| compound | space group | functional | remark | result |
|---|---|---|---|---|
| AlIn₂ScN₄ | No. 65 | TASK | doubtful | hole effective mass m_h* harmonically averaged over directions 0.462 m_e |
| GaNbO4 | F-43m | DFT (r2SCAN) | doubtful | hole effective mass m_h* harmonically averaged over directions 3.850 m_e |
| CdSnGeZnO₄ | No. 6 | SCAN+rVV10 | - | hole effective mass m_h* harmonically averaged over directions 0.571 m_e |
| TiCu₂Fr₂Te₄ | No. 21 | r2SCAN+D3(BJ) | - | hole effective mass m_h* harmonically averaged over directions 0.972 m_e |
| Sn₂HgMgAs₃P | No. 1 | DFT (r2SCAN) | - | hole effective mass m_h* harmonically averaged over directions 0.107 m_e; Γ-point frequency of the computational cell's topmost phonon branch 342.7 cm⁻¹; ΔE_mix vs. I-4 MgHgSn₂As₄ and I-4 MgHgSn₂P₄ 1.523 meV/atom |
| LiGeNO | No. 160 | DFT (PBEsol) | doubtful | hole effective mass m_h* harmonically averaged over directions 1.231 m_e |
| Au₂AsPSe₈ | No. 5 | DFT (r2SCAN) | - | hole effective mass m_h* harmonically averaged over directions 1.140 m_e |
| Zn₂KRbP₂ | No. 164 | DFT (LDA) | - | hole effective mass m_h* harmonically averaged over directions 0.198 m_e |
| HgLi₂Se | No. 225 | DFT (r2SCAN) | - | hole effective mass m_h* harmonically averaged over directions 0.107 m_e |
| KCsSe | No. 216 | PBEsol+SOC | - | hole effective mass m_h* harmonically averaged over directions 2.485 m_e |
| VSbO₅ | No. 15 | rSCAN | doubtful | hole effective mass m_h* harmonically averaged over directions 3.786 m_e |
| LiRbHgTe | F-43m | DFT (PBEsol) | - | hole effective mass m_h* harmonically averaged over directions 0.544 m_e; median of the energy distribution of optical transitions 2.873 eV |
| SnPb3Se3Te | R3m | DFT (r2SCAN) | doubtful | hole effective mass m_h* harmonically averaged over directions 0.641 m_e |
| Y₂O₂BrI | No. 99 | HLE17 | - | hole effective mass m_h* harmonically averaged over directions 0.882 m_e |
| Al₂Ga₂As₂PSb | No. 3 | vdW-DF3-opt2 | - | hole effective mass m_h* harmonically averaged over directions 0.143 m_e; ΔE_mix vs. Cmm2 Ga₂Al₂As₃Sb and Cmm2 Ga₂Al₂P₃Sb 2.538 meV/atom |
| SnAg₂S₂Te | No. 44 | DFT (r2SCAN) | doubtful | hole effective mass m_h* harmonically averaged over directions 0.192 m_e |
| Li2BeSi | F-43m | HLE16 | - | hole effective mass m_h* harmonically averaged over directions 0.147 m_e |
| Sc2InGaO6 | P-3m1 | DFT (LDA) | - | hole effective mass m_h* harmonically averaged over directions 0.697 m_e |
| PbCsSe₃ | No. 2 | DFT (PBEsol) | doubtful | hole effective mass m_h* harmonically averaged over directions 0.379 m_e |
| GaNaGeS₄ | No. 82 | vdW-DF3-opt2 | - | hole effective mass m_h* harmonically averaged over directions 0.932 m_e |
| CdZnOS | No. 9 | r2SCAN+D3(BJ) | - | hole effective mass m_h* harmonically averaged over directions 0.375 m_e; ΔE_mix vs. I-42d Cd₂OS and I-42d Zn₂OS -4.808 meV/atom |
| BiNaK₂ | No. 216 | DFT (r2SCAN) | - | hole effective mass m_h* harmonically averaged over directions 0.244 m_e |
| Sb₃InSe₂S₂Te₂ | No. 8 | rVV10 | - | hole effective mass m_h* harmonically averaged over directions 0.157 m_e |
| SrAl2S4 | I422 | DFT (r2SCAN) | - | hole effective mass m_h* harmonically averaged over directions 1.381 m_e |
| ordered Rb₂S₀.₅Se₀.₅ | No. 166 | r2SCAN+rVV10 | doubtful | hole effective mass m_h* harmonically averaged over directions 2.814 m_e |
| Cs2Rb2AuIBr2 | Cmmm | WC | doubtful | hole effective mass m_h* harmonically averaged over directions 1.068 m_e |
| SrIn2P2 | R-3m | OFR2 | - | hole effective mass m_h* harmonically averaged over directions 0.127 m_e |
| Ba3In4O9 | R-3 | DFT (PBEsol) | doubtful | hole effective mass m_h* harmonically averaged over directions 1.245 m_e |
| Zn₃BeS₄ | No. 121 | DFT (r2SCAN) | - | hole effective mass m_h* harmonically averaged over directions 0.449 m_e |
| Ga3PAsSb | Imm2 | DFT (r2SCAN) | - | hole effective mass m_h* harmonically averaged over directions 0.119 m_e |
| GaYTe₃ | No. 36 | BEEF-vdW | - | hole effective mass m_h* harmonically averaged over directions 0.378 m_e |
| ordered Rb₀.₅Li₀.₅Br | No. 129 | WC | doubtful | hole effective mass m_h* harmonically averaged over directions 0.797 m_e |